Simulation summary

According to r2SCAN meta-GGA, Ni₉ZrSc₂ in R3̄m, No. 166 has a log moment slope with log volume of 3.19 and a hydrostatic bulk modulus of 177 GPa. According to r2SCAN meta-GGA, ZnCo₆La₁₂ in Im3̄, No. 204 has a log moment slope with log volume of 2.90 and a hydrostatic bulk modulus of 35.7 GPa.